{"formula": "LaPt₇Sb₂P₂", "sg": "I4/mmm", "xc": "DFT-r2SCAN", "E_f [eV atom⁻¹]": -0.6}
{"formula": "Sr4Au3Bi", "sg": "I4/mmm", "xc": "DFT-r2SCAN", "worst-axis ρ_0λ [×10⁻¹⁶ Ω m²]": 25.8}
{"formula": "Ti4SiP", "sg": "P4/mcc", "xc": "DFT-r2SCAN", "unscreened intraband plasma energy [eV]": 3.13, "lowest principal unscreened plasma frequency [eV]": 2.13, "lowest plasmon energy [eV]": 18.88, "fraction of incident sunlight absorbed by an opaque specimen [%]": 43, "T_vis of a 10 nm film [%]": 23, "hyperbolic bandwidth [eV]": 0.00}
{"formula": "Tl₂PbCeS₄", "sg": "P2/m", "xc": "DFT-HSE06", "calculated electronic band gap [eV]": 0.9}
{"formula": "Li2PtPoO6", "sg": "Pnn2", "xc": "DFT-r2SCAN", "average Bader volume per Li atom [Å^3]": 3.0, "average Bader volume per Pt atom [Å^3]": 12.2, "average Bader volume per Po atom [Å^3]": 12.8, "average Bader volume per O atom [Å^3]": 13.4}
{"formula": "TlCuPu₂Se₄", "sg": "Cmcm", "xc": "r²SCAN+rVV10", "closest Cu–Se contact distance [angstrom]": 2.43, "closest Pu–Se contact distance [angstrom]": 2.86, "closest Tl–Se contact distance [angstrom]": 3.26}
{"formula": "delafossite YbAgO₂", "xc": "DFT-r2SCAN", "maximum local spin magnetic moment μ_spin within a sphere [μB]": 0.90}
{"formula": "BaAs", "sg": "C2/m", "xc": "r²SCAN+rVV10", "energy separation between the two highest valence bands [eV]": 1.08}
{"formula": "Ag₂CuFeF₇", "sg": "C2/c", "xc": "r²SCAN+U", "average volume per atom [Å³ per atom]": 13}
{"formula": "Hf₂FeCo₂", "sg": "Immm", "xc": "DFT-r2SCAN", "E_f [eV atom⁻¹]": -0.2}
{"formula": "La₂NCl", "sg": "R3̄m", "xc": "DFT-r2SCAN", "E_f [eV atom⁻¹]": -1.9}
{"formula": "Ti₂CoAg", "sg": "P4/mmm", "xc": "DFT-r2SCAN", "ħω_p [eV]": 4.13, "rms band velocity at the Fermi level [×10⁵ m/s]": 3.53, "ρλ [×10⁻¹⁶ Ω m²]": 11.0, "minimum plasma frequency [eV]": 3.75, "ω_p,max [eV]": 4.31, "electrical resistivity times electron mean free path (ρ·λ) for transport along the best axis [×10⁻¹⁶ Ω m²]": 9.85}
{"formula": "Y₂Ru₂Zn", "sg": "Immm", "xc": "DFT-r2SCAN", "wavelength of the dip in R(λ) [nm]": 530, "R_min at the reflectivity dip [%]": 50}
{"formula": "Mg₃Ir₂Ga₇", "sg": "C2/c", "xc": "DFT-r2SCAN", "worst-axis ρ_0λ [×10⁻¹⁶ Ω m²]": 49.9}
{"formula": "Co₃Rh₃Pt₂", "sg": "Pmmm", "xc": "DFT-r2SCAN", "bandgap calculated with spin–orbit coupling (SOC) [eV]": 0.00}
{"formula": "Na₄NdPu₃S₈", "sg": "R3̄m", "xc": "DFT-HSE06", "remark": "4f levels left out", "calculated electronic band gap [eV]": 2.3}
{"formula": "Ba2SiS8O28", "sg": "P21/c", "xc": "r²SCAN shifted to the HSE06 gap", "direct-transition absorption onset at α = 1 × 10⁴ cm⁻¹ [eV]": 8.27, "calculated E_onset − E_g [eV]": 1.14, "direct-transition absorption onset at α = 10 × 10⁴ cm⁻¹ [eV]": 8.85, "linear absorption coefficient (direct transitions, 589 nm) [per μm]": 0.00, "maximum theoretical PV efficiency for a 0.5-micrometer-thick absorber (direct absorption only) [%]": 0.0}
{"formula": "Mg₅RhPt₄", "sg": "P4/mmm", "xc": "DFT-r2SCAN", "calculated electronic band gap [eV]": 0.0}
{"formula": "ScRhPdBi", "sg": "F4̄3m", "xc": "DFT-r2SCAN", "average volume per atom [Å³ per atom]": 18}
{"formula": "Co₂Rh₃Pt₃", "sg": "Pmmm", "xc": "DFT-r2SCAN", "closest Co–Rh contact distance [angstrom]": 2.66, "closest Rh–Pt contact distance [angstrom]": 2.67, "first-neighbor distance r(Pt–Pt) [angstrom]": 2.70}
{"formula": "La2Ga6Al", "sg": "P-3m1", "xc": "DFT-r2SCAN", "La 5d partial density of states at the Fermi level per eV per La atom": 0.34, "La 4f partial density of states at the Fermi level per eV per La atom": 0.087, "Ga 4s partial density of states at the Fermi level per eV per Ga atom": 0.047, "Ga 4p partial density of states at the Fermi level per eV per Ga atom": 0.18, "Al 3p partial density of states at the Fermi level per eV per Al atom": 0.097}
{"formula": "La₂CuAu₄Al₃", "sg": "P4̄m2", "xc": "DFT-r2SCAN", "elastic constant C11 [GPa]": 151, "elastic constant C12 [GPa]": 59.3, "elastic constant C13 [GPa]": 90.7, "elastic constant C33 [GPa]": 137, "elastic constant C44 [GPa]": 30.7, "elastic constant C66 [GPa]": 13.1}
{"formula": "Y₂Ag₃AuAl₄", "sg": "P4̄m2", "xc": "DFT-r2SCAN", "Al 3p orbital occupancy per atom": 2.5, "mean energy of the filled aluminum 3p states measured from the Fermi level [eV]": -2.91}
{"formula": "12R-plumbous iodide", "sg": "R3̄m", "xc": "r²SCAN+rVV10", "E_f [eV atom⁻¹]": -0.7, "expt.": "PbI2 (trigonal, P-3m1): formation enthalpy = -175.5 kJ/mol (298 K)"}